Calculated properties

[r²SCAN] bismuth palladium oxide (Bi2Pd2O7) [Fd-3m] (remark: has imaginary modes): high-frequency dielectric constant ε_∞ = 10.7, refractive index = 3.27, linear birefringence = 0.000, reflectivity below the band gap = 0.283, electronic polarizability α_e = 25.5 Å³ per formula unit, highest polar longitudinal optical phonon frequency = 599 1/cm
[r²SCAN] F2 O9 Pb2 Ti4 [C2/m]: high-frequency dielectric constant ε_∞ = 5.43, ε_ionic = 58.4, refractive index = 2.33, linear birefringence = 0.078, reflectivity below the band gap = 0.160, electronic polarizability α_e = 30.1 Å³ per formula unit
[r²SCAN and HSE06] C3 Eu1 Na3 O9 [Ama2]: high-frequency dielectric constant ε_∞ = 2.50, ε_ionic = 4.85, refractive index = 1.58, linear birefringence = 0.057, reflectivity below the band gap = 0.051, electronic polarizability α_e = 15.6 Å³ per formula unit
[r²SCAN+U and HSE06] gadolinium iron oxide (Gd3FeO6) [Cmc21]: high-frequency dielectric constant ε_∞ = 4.08, ε_ionic = 10.8, refractive index = 2.02, linear birefringence = 0.047, reflectivity below the band gap = 0.114, electronic polarizability α_e = 16.8 Å³ per formula unit